DFT results

According to r²SCAN, Li1 O2 (space group P2_1/c) has a plasma frequency of 0.28 eV, a rms Fermi velocity of 0.76 ×10⁵ m/s, a resistivity times mean free path of 503 ×10⁻¹⁶ Ω m², a lowest plasma frequency of 0.23 eV, a highest plasma frequency of 0.32 eV and a resistivity times mean free path along best axis of 409 ×10⁻¹⁶ Ω m².

At the r2SCAN+rVV10 level, Br12 S1 Sn7 (space group R-3) shows a band centre from the valence band top (filled shells, Br 4p) of -2.87 eV.

According to r2SCAN+rVV10, Cl6 In1 Pa1 Rb1 (space group P-31c) has a volume of 34.1 Å³ per atom.

According to r2SCAN+U, NaFeCmWO6 (space group P2_1) has a mean electron effective mass of 4.80 electron masses.

At the r2SCAN+SOC level, monoclinic AgAsS2 shows a valence spin splitting of 0.00 meV, a valence spin splitting coefficient α of 0.00 eV Å, a conduction spin splitting of 0.00 meV and a conduction spin splitting coefficient α of 0.00 eV Å.

At the r²SCAN level, Ni3 Si5 Y2 (space group Ibam) shows a mean Bader basin volume (Y) of 14.2 Å³, a mean Bader basin volume (Ni) of 14.5 Å³ and a mean Bader basin volume (Si) of 15.4 Å³.

According to r²SCAN, recoil-free γ-ray resonance absorption by tin-119 in Cs2 O12 Sn1 W3 (space group C2) has an isomer shift against CaSnO3 or SnO2 (Sn) of -0.03 mm/s, a quadrupole splitting (Sn) of 0.17 mm/s, a field gradient Vzz (Sn) of -2.00 ×10²¹ V/m² and a field gradient's asymmetry (Sn) of 0.19.

According to r2SCAN+SOC, Na2 O4 Rb1 Sb1 (space group I-42m) has a valence spin splitting of 0.00 meV and a conduction spin splitting of 0.00 meV.

According to r²SCAN, CaAg2F5 (space group Pbcn) has a site moments (Ag) of 0.31 μB.

At the r2SCAN+rVV10 shifted to the HSE06 gap level, Ag1 Al1 Hg2 Se4 (space group I-42m) shows a computed onset above band gap of 0.07 eV, an onset of direct absorption at 10 per μm of 2.37 eV, a direct absorption at 589 nm of 7.7 per μm and an efficiency of an ideal solar cell 0.5 μm thick by direct absorption of 29.4 %.

At the r²SCAN level, the 155Gd Mössbauer spectrum of GdYbRh2B2N2 (space group P4mm) shows an isomer shift against a source in SmPd3 (Gd) of 0.54 mm/s, a quadrupole coupling (Gd) of -8.46 mm/s, a field gradient Vzz (Gd) of -19.2 ×10²¹ V/m² and a field gradient's asymmetry (Gd) of 0.00.

At the r²SCAN level, YPd14Bi (space group P4/mmm) shows a states at Fermi level with spin-orbit coupling of 1.04 per eV per atom.